{"formula": "HfO2", "sg": "Pca21, #29", "case": "F–vacancy complex (F_O–V_O), charge 0, spin 1/2, on the O site with 3 Hf at a mean 2.10 Å and the O site with 4 Hf at a mean 2.18 Å, about C1 symmetry, nucleus: Hf with 7 O at 2.03 to 2.26 Å, 5.9 Å from the atom with the most spin", "xc": "r²SCAN on HSE06 geometries", "remark": "the electron may be partly the host's own", "∫(ρ↑ − ρ↓) dV over the atom's Voronoi cell [electrons]": 0.004}
{"formula": "4H-SiC", "sg": "P63mc, #186", "case": "interstitial Ir, 4H polytype, charge +2, spin 1/2, about Cs symmetry, nucleus: Si with 4 C at 1.85 to 1.94 Å, 2.68 Å from the atom with the most spin", "xc": "HSE06", "remark": "this charge is never the stable one; sensitive to the k-mesh", "∫(ρ↑ − ρ↓) dV over the atom's Voronoi cell [electrons]": 0.007, "s contribution to the site's PAW-sphere spin magnetisation [electrons]": 0.003, "atomic p spin population ρ_p (PAW sphere) [electrons]": 0.003}